compound & space group & system & method & remark & result \\
\hline
germanium monoxide (GeO) & Pca21 & small hole polaron & r²SCAN+rVV10 & no self-trapped carrier was found & self-trapping energy 0.00 eV \\
stibioclaudetite (SbAsO3) & P21/c & self-localized electron & r²SCAN+rVV10 & - & self-trapping energy 0.26 eV; trap level below the conduction band edge 1.97 eV; distortion energy E_dist 1.71 eV \\
Cu2MgSiTeSe3 & Cm & small hole polaron & r²SCAN & no self-trapped carrier was found & self-trapping energy 0.00 eV \\
CuC3NH4I & P-1 & self-trapped hole & r²SCAN+rVV10 & no self-trapped carrier was found & self-trapping energy 0.00 eV \\
corundum-type Mg4Nb2O9 & - & self-localized electron & r²SCAN & - & self-trapping energy 0.58 eV; trap level below the conduction band edge 1.71 eV; distortion energy E_dist 1.13 eV \\
KBaYSi2O7 & P21/c & small hole polaron & r²SCAN & - & self-trapping energy 0.70 eV; energy level above the valence band maximum 2.10 eV; distortion energy E_dist 1.40 eV; activation energy for hopping 0.33 eV \\
Sc4C3 & I-43d & small hole polaron & r²SCAN & no self-trapped carrier was found & self-trapping energy 0.00 eV \\
GeS2 & P42/nmc & self-trapped electron & r²SCAN+rVV10 & no self-trapped carrier was found & self-trapping energy 0.00 eV \\
NaI3O8 & P-4 & small hole polaron & r²SCAN & - & self-trapping energy 0.60 eV; energy level above the valence band maximum 2.13 eV; distortion energy E_dist 1.53 eV \\
Ba2VN3 & Cmce & self-localized electron & r²SCAN & no self-trapped carrier was found & self-trapping energy 0.00 eV \\
HgCd2Te3 & Cmc21 & self-localized electron & r²SCAN+rVV10 & no self-trapped carrier was found & self-trapping energy 0.00 eV \\
Sr3Al2As4 & C2/c & small hole polaron & r²SCAN+rVV10 & no self-trapped carrier was found & self-trapping energy 0.00 eV \\